Compound & Space group & Functional & Remark & Heat of formation [eV per atom] \\
\hline
Zr6Ru2PtSi6 & Immm, no. 71 & DFT-PBEsol & - & -1.01 \\
Ti5O2 & C2/c & SOGGA & doubtful: it includes the strain energy of another functional's geometry & -1.68 \\
PtSTe & Cm, no. 8 & r²SCAN+SOC & doubtful: it includes the strain energy of another functional's geometry & -0.37 \\
Rb2KTcO4 & I-4 & SCAN+rVV10 & doubtful: it includes the strain energy of another functional's geometry & -1.79 \\
Ta2Nb2CN3 & Cm, no. 8 & WC & doubtful: it includes the strain energy of another functional's geometry & -1.13 \\
ordered Cd0.5Hg0.5Te & P3m1, no. 156 & r²SCAN+rVV10 & doubtful: it includes the strain energy of another functional's geometry & -0.32 \\
K3Ag3Sb2 & R-3m & SevenNet-0+D3(BJ) (machine-learned potential) & - & -0.33 \\
ordered SrNi2Mg2.5Zn0.5 & Cmmm, no. 65 & DFT-PBEsol & - & -0.05 \\
Cu2HgSnSe2S2 & Fmm2, no. 42 & AM05 & doubtful: it includes the strain energy of another functional's geometry & -0.26 \\
Pt5NiGe3 & Amm2, no. 38 & WC & doubtful: it includes the strain energy of another functional's geometry & -0.31 \\
CaMgBi & I4/mmm & DFT-PBEsol & - & -0.64 \\
Nb5Mo4 & P-3m1, no. 164 & DFT-r2SCAN & - & -0.13 \\
BiInSb2Se6 & Cm & DFT (LDA) & doubtful: it includes the strain energy of another functional's geometry & -0.30 \\
Ba2Sr3CaO6 & C2, no. 5 & DFT-r2SCAN & - & -2.93 \\
TaNb4CN4 & I4mm, no. 107 & DFT-r2SCAN & - & -1.04 \\
ordered LiBiSe0.75S0.25 & Cm, no. 8 & DFT-PBEsol & - & -0.65 \\